DFT results

* α-cristobalite SiO2(101) with 4.9 single silanols per nm², reaction Mg-O-H* + Hf(NMe2)4 → Mg-O-Hf(NMe2)3* + HNMe2 (next cycle's ligand exchange; following O-H* + MgCp2 → O-Mg(C5H5)* + CpH and then O-Mg(C5H5)* + H2O → O-Mg(OH)* + CpH; the grafted Mg is bonded to two O and one OH of the surface), 1.63 nm² cell: RPBE//r2SCAN+rVV10 (remark: r2SCAN+rVV10 missed its lab check on barriers; a barrierless path may exist; a lower path may exist; other bonds change too; the reference surface relaxed to a lower form) Ea from the adsorbed state -0.11 eV
* Si(100)-(2×1), with one OH and one H on each dimer, and every OH on the same side of the row, reaction O-H* + HfCl4 → O-HfCl3* + HCl, 1.18 nm² cell: r2SCAN+rVV10 (remark: this method missed its lab check on barriers) activation barrier relative to the adsorbed state 0.68 eV, ETS relative to the separated reactants -0.57 eV